DFT results

According to DFT (PBEsol), an In-on-Mo substitution (In_Mo) in tetragonal MoSiC₂ [#115] (sublattice concentration 1/8) has an average DOS within approximately ±0.4 eV of the Fermi level of 0.574 states/eV per atom.
At the vdW-DF-cx level, a sheet of BiVC2 [P3m1] (1 layer) shows an average DOS within approximately ±0.2 eV of the Fermi level of 0.533 states/eV per atom.
According to PW91, a neutral B vacancy (site 1 of 2) in MgHfB4 [Pmmm] (24-atom cell) has an average DOS within approximately ±0.4 eV of the Fermi level of 0.235 states/eV per atom.
At the r2SCAN meta-GGA level, rhombohedral InGaZnO₄ (IGZO) [#160] shows a calculated energy gap of 1.7 eV. Measurements on InGaZnO4 (phase not stated) find a band gap of 3.4 eV.
According to rev-vdW-DF2, Hf4Zr3TiS16 [P-3m1] has a m_h* (harmonic average over directions) of 0.600 m₀.
At the GLLB-SC level, monoclinic BeZnSTe [#8] shows a calculated energy gap of 2.8 eV.
At the DFT (PBE) level, a sheet of Zr₄S₆TeSe shows an E_vac − E_VBM of 5.5 eV.
At the DFT (PBEsol) level, the tetragonal CuBiOTe(100) surface [#129] (4.0-Å-thick slab) shows an average nearest-neighbour interatomic distance of 2.263 Å, a geometric slab thickness excluding atomic radii of 2.445 Å and a shortest interatomic distance of 2.107 Å.